## substitutional F at the O site in a-InGaZnO with In:Ga:Zn = 1:1:2, at an O site originally bonded to Zn at 1.97 Å, In at 2.12 Å, In at 2.17 Å, In at 2.30 Å, Fermi level at the conduction band minimum, against ½F2 and ½O2
HSE06 (relaxed in HSE06) results
remark: a learned potential made the glass; not checked against measurements; one site in one model; includes a lasting rearrangement of the glass
formation energy in charge state -1: -0.27 eV

## Mo((CH3)3CN)Cl adsorbed on Mo(110)
rev-vdW-DF2 results
remark: this method missed its lab check
energy of formation from Mo(s), CH4(g), NH3(g), HCl(g) and H2(g): 0.03 eV

## CH3N(C)CH2 on Co(0001)
RPBE//rev-vdW-DF2 results
remark: the same calculation in rev-vdW-DF2 missed its lab check
formation energy (gas-phase references: CH4, NH3, H2): 5.06 eV

## cyclo[CH2CH2CH2CH2CH] adsorbed on Si-terminated ZrSi2(021) (axes c < a < b)
optB88-vdW//rev-vdW-DF2 results
remark: the same calculation in rev-vdW-DF2 missed its lab check
ΔEf [CH4(g)/H2(g) reference]: 2.85 eV

## V_O near the Al2O3/4H-SiC(0001) interface, 5.4 Å into the amorphous Al2O3 from interface 1, the Si face, (0001), of 4H-SiC against Al2O3, at a site bonded to 3 Al, Fermi level at the VBM of 4H-SiC, against O2 molecules
HISS results
remark: one site in one model; includes a wider rearrangement of the stack; a lower structure may be missing; not checked against measurements
defect formation energy in charge state +2: 5.60 eV

## interstitial Cl in amorphous In-Ga-Zn oxide (In:Ga:Zn = 10:1:1), mean over sites, Fermi level at the conduction band minimum, against ½Cl2
DD-PBE0 results
remark: a learned potential made the glass; not checked against measurements
formation energy in charge state -1: -0.82 eV

## Sc(C2H5)Cp2 adsorbed on Al/Sc-terminated Al3Sc(111)
RPBE//rev-vdW-DF2 results
remark: the same calculation in rev-vdW-DF2 missed its lab check; some starts fell apart, so it may be short-lived
formation energy referenced to solid Sc and gas-phase CH4 and H2: 12.90 eV

## Cl-doped amorphous In-Ga-O (one Cl_O, In:Ga = 2:1), at an O site originally bonded to In at 2.08 Å, In at 2.14 Å, In at 2.15 Å, In at 2.40 Å, Fermi level at the conduction band minimum, against ½Cl2 and ½O2
HSE06 hybrid DFT results
remark: a learned potential made the glass; not checked against measurements; one site in one model; includes a lasting rearrangement of the glass
formation energy in charge state -1: 3.86 eV

## Ni(CH3CH(CH3)NCHCHNC(CH3)CH3)(iPr-dad) adsorbed on Ni/Si-terminated NiSi(111), iPr-dad: 1,4-diisopropyl-1,4-diazabutadiene
optB88-vdW//rev-vdW-DF2 results
remark: the same calculation in rev-vdW-DF2 missed its lab check
reaction energy to form it from solid nickel and gaseous CH4, NH3 and H2: 11.49 eV

## SiF2CH3* on Si-terminated NbSi2(10-12)
r2SCAN+rVV10//rev-vdW-DF2 results
remark: the same calculation in rev-vdW-DF2 missed its lab check
formation energy w.r.t. CH4(g) + SiH4(g) + HF(g) + H2(g): -3.18 eV

## V_O near an interface of ZrO2/SiO2/Si(001), 2.2 Å into the amorphous SiO2 from interface 1, the upper (001) face of Si against SiO2, at a site bonded to 2 Si, Fermi level at the VBM of Si, against O2 molecules
HSE06 hybrid DFT results
remark: one site in one model; not checked against measurements
defect formation energy in charge state 0: 5.47 eV

## RuCp adsorbed on Ru(0001) precovered with 3.9 N per nm², 1.02 nm² cell
r2SCAN+rVV10//rev-vdW-DF2 results
remark: the same calculation in rev-vdW-DF2 missed its lab check on clean surfaces; the search may have missed a lower arrangement of the layer
formation energy referenced to solid Ru and gas-phase CH4 and H2: 5.52 eV
weakening of adsorption relative to the clean surface (positive if weaker): 0.07 eV

## an O vacancy in amorphous In-Ga-Zn oxide (In:Ga:Zn = 2:1:3), mean over sites, Fermi level at the conduction band minimum, against ½O2
HSE06 hybrid DFT results
remark: a learned potential made the glass; not checked against measurements
formation energy in charge state +2: 2.85 eV

## CH2CH2I on Pt(111)
optB88-vdW//rev-vdW-DF2 results
remark: the same calculation in rev-vdW-DF2 missed its lab check
formation energy (gas-phase references: CH4, HI, H2): 0.46 eV

## interstitial F in amorphous In-Ga oxide (In:Ga = 1:2), at a site where it rests at charge -1 as a fluoride ion, with F bonded to Ga at 2.01 Å, In at 2.21 Å, In at 2.30 Å, Fermi level at the conduction band minimum, against ½F2
r2SCAN meta-GGA results
remark: a learned potential made the glass; not checked against measurements; one site in one model; includes a lasting rearrangement of the glass
formation energy in charge state -1: -3.50 eV

## interstitial oxygen in amorphous indium gallium zinc oxide (In:Ga:Zn = 2:3:1), at a site where it rests at charge 0 as a peroxide ion, with O bonded to Ga at 2.11 Å, In at 2.20 Å, In at 2.54 Å, and O bonded to Ga at 2.16 Å, In at 2.17 Å, In at 2.48 Å, Fermi level at the conduction band minimum, against ½O2
DD-PBE0 results
remark: a learned potential made the glass; not checked against measurements, and a related check on crystals missed; one site in one model
formation energy in charge state 0: 0.95 eV